First-principles data

product complex for the gas-phase ligand-exchange reaction InF3 + TiCl4 → InClF2 + TiCl3F, in the singlet electronic state by ωB97X-D3(BJ) => length of the In–F bond that is cleaved in the reaction 4.70 Å, Mayer bond order of the In–F bond broken in the reaction 0.00, length of the Ti–Cl bond that is cleaved in the reaction 5.00 Å, Mayer bond order of the Ti–Cl bond broken in the reaction 0.00, In–Cl separation for the bond created by the reaction 2.27 Å, indium-chlorine bond order from Mayer analysis for the bond that the reaction forms 1.08
post-reaction complex of the gas-phase protolysis InF3 + HBr → InBrF2 + HF, in the singlet electronic state by ωB97X-D3(BJ) => length of the In–F bond that is cleaved in the reaction 2.31 Å, Mayer bond order of the In–F bond broken in the reaction 0.28, length of the H–Br bond that is cleaved in the reaction 4.05 Å, Mayer bond order of the H–Br bond broken in the reaction 0.00, In–Br separation for the bond created by the reaction 2.39 Å, indium-bromine bond order from Mayer analysis for the bond that the reaction forms 1.11